Simulation summary

Calculations on BaSiSe3 (C2/m) with vdW-DF3-opt1 yield a CBM effective mass of 0.74 m₀.